| Formula | Space group | Functional | N(E) within ~0.2 eV of E_F [states/eV per atom] | Fermi-surface average of v_F [10⁵ m/s] |
|---|---|---|---|---|
| PtAg | P-6m2 | WC | 0.399 | 8.571 |